Simulation summary

## single Mg adatom at a close-packed step on vicinal Au(100)
transition-state theory on PBEsol with r2SCAN+rVV10's prefactor results
remark: the same calculation in r2SCAN+rVV10 missed its lab check on barriers
rate per path of hopping along the step's foot (25 °C): 190000 s⁻¹
rate per path of hopping along the step's foot (100 °C): 6e+06 s⁻¹
rate per path of hopping along the step's foot (250 °C): 3.1e+08 s⁻¹
rate per path of hopping along the step's foot (400 °C): 2.7e+09 s⁻¹

## one adsorbed nickel atom at a step with a triangular microfacet (B type) on the (0001) surface of hafnium
transition-state theory on RPBE with PBEsol's prefactor results
remark: the same calculation in r2SCAN+rVV10 missed its lab check on barriers; the program warned about an electronic state; only a scale, as the barrier is under 3 kT
rate per path of hopping along the step's foot (250 °C): 1.1e+11 s⁻¹
rate per path of hopping along the step's foot (400 °C): 2.1e+11 s⁻¹